LAK with a full core hole on r²SCAN geometries predicts that an O atom (neighbours Ga at 1.85 Å (which has 4 O), Ga at 1.88 Å (4 O), In at 2.20 Å (6 O)) in low-density non-crystalline InGaZnO₄ (mass density 4.75 g/cm³) (defect-free, quenched sample 6, 1 eV broadening, energy scale calibrated to ZnO's measured peak) (remark: not checked against measurements; a learned potential made the glass) has an O K-edge absorption intensity at the top of peak 1 of 2 (as a cross section) of 1.16 Mb and an oxygen K-edge photoabsorption cross section at peak 2 of 2 of 0.88 Mb.